an As dangling bond (backed by two Ga and one In) with O in place of the As near the interface of Al2O3 on In0.5Ga0.5As(110) (1.0 Å into the In0.5Ga0.5As from interface 2, the lower (110) face of In0.5Ga0.5As against Al2O3) was studied in r²SCAN (remark: one site in one model; one charge is only metastable; the defect moves or rebonds away from this site; the same calculation in HSE06 missed its lab check), where its Et − Ev (-1/-2), In0.5Ga0.5As equals 0.24 eV.

An N atom (bonded to 4 Si at 1.85 to 2.07 Å; 3.2 Å from the defect's centre; 5.5 Å into the amorphous Si3N4 from the interface at the N face (000-1) of GaN) at an N vacancy (charge +3; 3.7 Å into the amorphous Si3N4 from the interface at the Ga face (0001) of GaN) in a stack of Si3N4 on the polar faces of GaN was studied in r²SCAN ΔSCF on HSE06 geometries (remark: atoms' shifts narrowly missed their lab check; one small model of the interface; includes a wider rearrangement of the stack; a bond of the stack has broken; a lower structure may be missing), where its EB(N 1s, with defect) − EB(N 1s, same atom without defect) equals 2.19 eV.